With r2SCAN, we obtain for Sc diffusion by exchange with a vacancy in cubic RhAl in Pm$\bar{3}$m (substitutional on the Rh site, paired with V_Rh) a Bader charge on Sc at the saddle point of 1.34 e, a magnetic moment of Sc at the transition state of 0 μ_B, a V$_{rel}$ (saddle point) of 11.8 Å³, a nearest scandium-aluminum distance at the transition state of 2.64 Å and a nearest scandium-rhodium distance at the transition state of 2.83 Å.